Computed values

r2SCAN+rVV10 gives a C atom (in C5H14OSbSeSi; bonded to 3 H and Si; one of 3 alike) of the adsorbed product of the step O-Sb(OEt)2* + Se(SiMe3)2 → O-Sb(OEt)(Se(SiMe3))* + SiMe3(OEt) (earlier: Sb(OEt)3 binds at O-H and loses OEt as EtOH) on OH-terminated α-cristobalite SiO2(101) bearing 4.9 single Si–OH groups per square nanometer (coverage 0.61 per nm²) (remark: the product may have lower forms) a bond length C-H of 1.09 Å, a bond length C-Si of 1.87 Å and a height above the adsorbate-free surface's top heavy atom of 4.2 Å.